calcium niobium oxide CaNb₃O₈ [Cm] by r2SCAN meta-GGA -> Ca-site Vzz -1.27 ×10²¹ V/m², EFG asymmetry (Ca) 0.72, magnitude of the Ca quadrupole coupling constant 1.25 MHz, highest pure quadrupole resonance frequency of calcium 0.253 MHz
HgZn2In2Cl6 [P-1] by r²SCAN+rVV10 -> Zn-site Vzz 5.21 ×10²¹ V/m², EFG asymmetry (Zn) 0.31, magnitude of the Zn quadrupole coupling constant 15.4 MHz, highest pure quadrupole resonance frequency of zinc 4.53 MHz, In-site Vzz 4.88 ×10²¹ V/m², EFG asymmetry (In) 0.85
AuAsTe [Ima2] by r²SCAN+rVV10 -> As-site Vzz 14.1 ×10²¹ V/m², EFG asymmetry (As) 0.22, magnitude of the As quadrupole coupling constant 106 MHz, highest pure quadrupole resonance frequency of arsenic 53.6 MHz, Te-site Vzz 28.1 ×10²¹ V/m², EFG asymmetry (Te) 0.20
Co₂PdPt₄Cu intermetallic [P4mm] by r2SCAN meta-GGA -> Pd-site Vzz -0.54 ×10²¹ V/m², EFG asymmetry (Pd) 0.00, magnitude of the Pd quadrupole coupling constant 8.66 MHz, highest pure quadrupole resonance frequency of palladium 2.60 MHz, Cu-site Vzz -0.41 ×10²¹ V/m², EFG asymmetry (Cu) 0.00
Ca2ScInO5 [Cmc21] by r2SCAN meta-GGA -> Sc-site Vzz 2.26 ×10²¹ V/m², EFG asymmetry (Sc) 0.84, magnitude of the Sc quadrupole coupling constant 12.0 MHz, highest pure quadrupole resonance frequency of scandium 2.39 MHz, In-site Vzz 7.77 ×10²¹ V/m², EFG asymmetry (In) 0.58
Y4IrTeSe2 [P2/m] by r²SCAN+rVV10 -> Te-site Vzz 4.41 ×10²¹ V/m², EFG asymmetry (Te) 0.63
Mn₃B₇O₁₃F [R3c] by r²SCAN+U -> Mn-site Vzz 6.42 ×10²¹ V/m², EFG asymmetry (Mn) 0.43, magnitude of the Mn quadrupole coupling constant 51.2 MHz, highest pure quadrupole resonance frequency of manganese 14.9 MHz, F-site Vzz -4.60 ×10²¹ V/m², EFG asymmetry (F) 0.01
silver nickel sulfide AgNiS₄ [P2/c] by r2SCAN meta-GGA -> Ag-site Vzz -6.99 ×10²¹ V/m², EFG asymmetry (Ag) 0.54, Ni-site Vzz -7.11 ×10²¹ V/m², EFG asymmetry (Ni) 0.31, magnitude of the Ni quadrupole coupling constant 27.8 MHz, highest pure quadrupole resonance frequency of nickel 14.1 MHz
SrCa₃Ag₈ intermetallic [R3m] by r2SCAN meta-GGA -> Sr-site Vzz -0.04 ×10²¹ V/m²
strontium zinc fluoride Sr₂ZnF₆ [Cmce] by r2SCAN meta-GGA -> Sr-site Vzz -6.07 ×10²¹ V/m², EFG asymmetry (Sr) 0.19, magnitude of the Sr quadrupole coupling constant 44.7 MHz, highest pure quadrupole resonance frequency of strontium 7.44 MHz, Zn-site Vzz -6.49 ×10²¹ V/m², EFG asymmetry (Zn) 0.55
YPt₂ZnGa intermetallic [I-4m2] by r2SCAN meta-GGA -> Ga-site Vzz -2.86 ×10²¹ V/m², EFG asymmetry (Ga) 0.00, magnitude of the Ga quadrupole coupling constant 11.8 MHz, highest pure quadrupole resonance frequency of gallium 5.91 MHz
Mg₅Pd₄In₄ intermetallic [I4/m] by r2SCAN meta-GGA -> Pd-site Vzz -1.96 ×10²¹ V/m², EFG asymmetry (Pd) 0.62, magnitude of the Pd quadrupole coupling constant 31.3 MHz, highest pure quadrupole resonance frequency of palladium 8.81 MHz, In-site Vzz 16.5 ×10²¹ V/m², EFG asymmetry (In) 0.29
Y₅PtIn₂ intermetallic [Pbam] by r2SCAN meta-GGA -> In-site Vzz 12.6 ×10²¹ V/m², EFG asymmetry (In) 0.02, magnitude of the In quadrupole coupling constant 235 MHz, highest pure quadrupole resonance frequency of indium 39.1 MHz
LaPd6Au5 [Immm] by r2SCAN meta-GGA -> La-site Vzz 7.53 ×10²¹ V/m², EFG asymmetry (La) 0.51, magnitude of the La quadrupole coupling constant 37.5 MHz, highest pure quadrupole resonance frequency of lanthanum 7.82 MHz
Sr2TeCl2 [P-3m1] by r²SCAN+rVV10 -> Cl-site Vzz -0.76 ×10²¹ V/m², EFG asymmetry (Cl) 0.00, magnitude of the Cl quadrupole coupling constant 1.50 MHz, highest pure quadrupole resonance frequency of chlorine 0.750 MHz
strontium bismuth iron oxide Sr₂BiFeO₅ [Cmc2₁] by r²SCAN+U -> Bi-site Vzz -60.6 ×10²¹ V/m², EFG asymmetry (Bi) 0.16, magnitude of the Bi quadrupole coupling constant 618 MHz, highest pure quadrupole resonance frequency of bismuth 103 MHz, Fe-site Vzz 8.09 ×10²¹ V/m², EFG asymmetry (Fe) 0.50
LaTa2Ru2 [I4/mmm] by r2SCAN meta-GGA -> La-site Vzz 3.29 ×10²¹ V/m², EFG asymmetry (La) 0.00, magnitude of the La quadrupole coupling constant 16.4 MHz, highest pure quadrupole resonance frequency of lanthanum 3.51 MHz, Ta-site Vzz 26.4 ×10²¹ V/m², EFG asymmetry (Ta) 0.00
Nb₃RuIr₂ intermetallic [Cmmm] by r2SCAN meta-GGA -> Ru-site Vzz 6.01 ×10²¹ V/m², EFG asymmetry (Ru) 0.02, magnitude of the Ru quadrupole coupling constant 66.9 MHz, highest pure quadrupole resonance frequency of ruthenium 20.1 MHz
Rb₂HfBr₄F₂ [C2/m] by r²SCAN+rVV10 -> F-site Vzz 2.12 ×10²¹ V/m², EFG asymmetry (F) 0.51
La₂Pd₃AgSn₄ intermetallic [P-4m2] by r2SCAN meta-GGA -> La-site Vzz 4.59 ×10²¹ V/m², EFG asymmetry (La) 0.28, magnitude of the La quadrupole coupling constant 22.9 MHz, highest pure quadrupole resonance frequency of lanthanum 4.86 MHz, Ag-site Vzz -1.59 ×10²¹ V/m², EFG asymmetry (Ag) 0.00
CaSb₂O(PO₄)₂ [Pnma] by r2SCAN meta-GGA -> Ca-site Vzz -3.99 ×10²¹ V/m², EFG asymmetry (Ca) 0.07, magnitude of the Ca quadrupole coupling constant 3.93 MHz, highest pure quadrupole resonance frequency of calcium 0.842 MHz
strontium calcium rhodium oxide Sr₇CaRh₂O₁₂ [R32] by r2SCAN meta-GGA -> Ca-site Vzz -5.71 ×10²¹ V/m², EFG asymmetry (Ca) 0.08, magnitude of the Ca quadrupole coupling constant 5.63 MHz, highest pure quadrupole resonance frequency of calcium 1.21 MHz, Rh-site Vzz -16.6 ×10²¹ V/m², EFG asymmetry (Rh) 0.28
CaZn2BiSb [P3m1] by r²SCAN+rVV10 -> Ca-site Vzz 0.12 ×10²¹ V/m², EFG asymmetry (Ca) 0.00, magnitude of the Ca quadrupole coupling constant 0.121 MHz, highest pure quadrupole resonance frequency of calcium 0.026 MHz, Bi-site Vzz -2.28 ×10²¹ V/m², EFG asymmetry (Bi) 0.00
barium nickel tantalum oxide Ba₂NiTaO₆ [Fm-3m] by r²SCAN+U -> Ba-site Vzz 0.00 ×10²¹ V/m², Ni-site Vzz -0.01 ×10²¹ V/m², Ta-site Vzz -0.02 ×10²¹ V/m², O-site Vzz 7.63 ×10²¹ V/m², EFG asymmetry (O) 0.00, magnitude of the O quadrupole coupling constant 4.72 MHz
radium zinc americium sulfide RaZnAm₂S₅ [I4/mcm] by r2SCAN meta-GGA -> Ra-site Vzz -7.73 ×10²¹ V/m², EFG asymmetry (Ra) 0.00, Zn-site Vzz -3.11 ×10²¹ V/m², EFG asymmetry (Zn) 0.00, magnitude of the Zn quadrupole coupling constant 9.18 MHz, highest pure quadrupole resonance frequency of zinc 2.76 MHz
VPdPt₂ intermetallic [P4/mmm] by r2SCAN meta-GGA -> V-site Vzz -0.66 ×10²¹ V/m², EFG asymmetry (V) 0.00, magnitude of the V quadrupole coupling constant 0.829 MHz, highest pure quadrupole resonance frequency of vanadium 0.178 MHz, Pd-site Vzz -3.44 ×10²¹ V/m², EFG asymmetry (Pd) 0.00
scandium titanium boride ScTiB₄ [P6/mmm] by r2SCAN meta-GGA -> Sc-site Vzz 1.42 ×10²¹ V/m², EFG asymmetry (Sc) 0.00, magnitude of the Sc quadrupole coupling constant 7.54 MHz, highest pure quadrupole resonance frequency of scandium 1.62 MHz, Ti-site Vzz 1.44 ×10²¹ V/m², EFG asymmetry (Ti) 0.00
LaZr₃ intermetallic [P4/mmm] by r2SCAN meta-GGA -> La-site Vzz -18.0 ×10²¹ V/m², EFG asymmetry (La) 0.00, magnitude of the La quadrupole coupling constant 89.9 MHz, highest pure quadrupole resonance frequency of lanthanum 19.3 MHz
Mg₃Pd₂Sn₂ intermetallic [C2/m] by r2SCAN meta-GGA -> Pd-site Vzz 5.81 ×10²¹ V/m², EFG asymmetry (Pd) 0.18, magnitude of the Pd quadrupole coupling constant 92.7 MHz, highest pure quadrupole resonance frequency of palladium 27.6 MHz, Sn-site Vzz 22.8 ×10²¹ V/m², EFG asymmetry (Sn) 0.18
lanthanum rhodium gold antimonide La₂Rh₃AuSb₄ [P-4m2] by r2SCAN meta-GGA -> La-site Vzz -1.63 ×10²¹ V/m², EFG asymmetry (La) 0.26, magnitude of the La quadrupole coupling constant 8.13 MHz, highest pure quadrupole resonance frequency of lanthanum 1.73 MHz
SrCu₂GaAl intermetallic [P4/nmm] by r2SCAN meta-GGA -> Sr-site Vzz 0.94 ×10²¹ V/m², EFG asymmetry (Sr) 0.00, magnitude of the Sr quadrupole coupling constant 6.91 MHz, highest pure quadrupole resonance frequency of strontium 1.15 MHz, Ga-site Vzz -3.73 ×10²¹ V/m², EFG asymmetry (Ga) 0.00
Ag₃Fe(AsO₄)₂ [C2/m] by r²SCAN+U -> Fe-site Vzz 2.93 ×10²¹ V/m², EFG asymmetry (Fe) 0.51, As-site Vzz 2.10 ×10²¹ V/m², EFG asymmetry (As) 0.32, magnitude of the As quadrupole coupling constant 15.8 MHz, highest pure quadrupole resonance frequency of arsenic 8.02 MHz